First-principles data

crystal, space group, functional, result
nickel telluride Ni2Te, "P-3m1, no. 164", r2SCAN+rVV10, Bader partial charge averaged over Ni sites 0.00 e; Bader partial charge averaged over Te sites 0.00 e
La8In2Sn, Immm, r²SCAN, Bader partial charge averaged over La sites 0.70 e; Bader partial charge averaged over In sites -1.85 e; Bader partial charge averaged over Sn sites -1.89 e